First-principles data

Task: estimate the r²SCAN + Boltzmann transport with a constant mean free path result for Sc2Os5B4 (space group Pbam) (r2SCAN structure, axes c < a < b) (remark: not checked against measurements).
Answer: transverse orbital magnetoresistance ratio averaged over three axes for field times mean free path of 100 T nm 0.86 %, transverse orbital magnetoresistance ratio averaged over three axes for field times mean free path of 1000 T nm 44 %, orbital LMR at B × MFP = 100 T nm (mean of three axes) 0.26 % and orbital LMR at B × MFP = 1000 T nm (mean of three axes) 9.4 %

Q: What does rev-vdW-DF2 give for Cu(111) slab with adsorbed atomic I?
A: The ΔE_ZPE upon adsorption is 0.01 eV, the sum of net atomic Bader charges over the adsorbate is -0.25 e, the Δφ on adsorption at 0.9 nm² per adsorbate is -0.12 eV and the harmonic ν_max of the adsorbate is 110 cm-1.